Calculated properties

a free-standing (111) film of 6 cation layers cut from polar orthorhombic (Pca21) Hf0.5Zr0.5O2, polar axis c, Hf and Zr in alternate planes, 1×2 cell, with 2 × (OH⁻ added on the positive face and H⁺ added on the negative face), doped with 1 Si for Hf per 91 Å² cell, dopants in the outermost cation layer at the polarization's negative face by r2SCAN+rVV10 (remark: not checked against measurements; sensitive to the arrangement of H) → doping-induced shift of the vacuum level at the positive polar face relative to that at the negative polar face -0.31 eV
free-standing ZrO₂ slab (parent phase: polar orthorhombic Pca21, orientation: (111), cation layers: 6), polar axis c, with 1 × (OH⁻ added on the positive face and H⁺ added on the negative face), doped with 1 Ge for Zr per 46 Å² cell, dopants in the middle layers by LDA on r2SCAN+rVV10 geometries (remark: not checked against measurements; sensitive to the arrangement of H; its sign can depend on which middle layer the dopants took) → doping-induced shift of the vacuum level at the positive polar face relative to that at the negative polar face 0.30 eV
a free-standing (0001) film of 7 cation layers cut from wurtzite (P63mc) GaN, 2×2 cell, with 3 × (OH⁻ added on the positive face and H⁺ added on the negative face), doped with 1 Sc for Ga per 35 Å² cell, dopants in the outermost cation layer at the polarization's positive face by r2SCAN+rVV10 (remark: not checked against measurements; sensitive to the arrangement of H) → doping-induced shift of the vacuum level at the positive polar face relative to that at the negative polar face 0.18 eV
freestanding (001)-oriented monoclinic Hf₀.₅Zr₀.₅O₂ (P21/c) thin film with a thickness of 6 cation layers, Hf and Zr in alternate planes, 2×1 cell, bare, doped with 1 Y for Hf and 1 interstitial H per 53 Å² cell, dopants in the middle layers by PBEsol on r2SCAN+rVV10 geometries (remark: not checked against measurements; its sign can depend on which middle layer the dopants took) → doping-induced shift in the vacuum-level offset (high-E_vac side minus low-E_vac side, as assigned before doping) -0.26 eV
freestanding ZnO thin film with (0001) orientation and 7 cation layers derived from the wurtzite structure (P63mc), 2×2 cell, with 2 × (OH⁻ added on the positive face and H⁺ added on the negative face), doped with 1 In for Zn and 1 N for O per 36 Å² cell, dopants in the middle layers by LDA on r2SCAN+rVV10 geometries (remark: not checked against measurements; sensitive to the arrangement of H; its sign can depend on which middle layer the dopants took) → doping-induced shift of the vacuum level at the positive polar face relative to that at the negative polar face -0.36 eV
free-standing (101) slab of tetragonal (P42/nmc) HfO₂ with 6 cation layers, indexed on a 3.6 × 3.6 × 5.2 Å cell, with 2 H2O taken up on each face, doped with 2 Y for Hf and 1 O vacancy per 45 Å² cell, dopants in the outermost cation layer at the face with the lower vacuum level before doping by LDA on r2SCAN+rVV10 geometries (remark: not checked against measurements; includes the doped film's leaving its phase; sensitive to the arrangement of H) → doping-induced shift in the vacuum-level offset (high-E_vac side minus low-E_vac side, as assigned before doping) 2.90 eV
a free-standing (001) film of 6 cation layers cut from polar orthorhombic (Pca21) Hf0.5Zr0.5O2, polar axis c, Hf and Zr in alternate planes, 1×2 cell, with 2 × (OH⁻ added on the positive face and H⁺ added on the negative face), doped with 1 Ta for Hf and 1 N for O per 53 Å² cell, dopants in the outermost cation layer at the polarization's positive face by r2SCAN on r2SCAN+rVV10 geometries (remark: not checked against measurements; includes a lasting rearrangement of the host; sensitive to the arrangement of H) → doping-induced shift of the vacuum level at the positive polar face relative to that at the negative polar face -0.44 eV
free-standing ZrO₂ slab (parent phase: polar orthorhombic Pca21, orientation: (001), cation layers: 6), polar axis c, 1×2 cell, with 2 × (OH⁻ added on the positive face and H⁺ added on the negative face), doped with 2 Y for Zr and 1 O vacancy per 53 Å² cell, dopants in the outermost cation layer at the polarization's positive face by r2SCAN+rVV10 (remark: not checked against measurements; includes a lasting rearrangement of the host; sensitive to the arrangement of H) → doping-induced shift of the vacuum level at the positive polar face relative to that at the negative polar face 0.20 eV